DFT results

| Formula | Symmetry | Case | Functional | Mean atomic volume [Å3/atom] |
|---|---|---|---|---|
| TiRuBi | P-62m | at 2 GPa | DFT (PBEsol) | 18.1 |
| TiPb2NbO6 | Pmm2 | - | MS2 | 12.9 |